Task: estimate the PBEsol ΔSCF on r2SCAN+rVV10 geometries result for a surface W atom (bonded to 10 W, and to Cl and Al of the adsorbate; 0.1 Å above the adsorbate-free surface's top heavy atom) beside intact adsorbed AlMe2Cl on adsorbate-free W (110) facet (coverage 0.88 per nm²) (remark: its lab check passed, but had no case like this; at best metastable, as a reacted form is lower).
Answer: W 4f7/2 binding energy (referenced to the Fermi level, calibrated to one measured line) 31.35 eV and W 4f7/2 relative binding energy (substrate line set to zero) -0.04 eV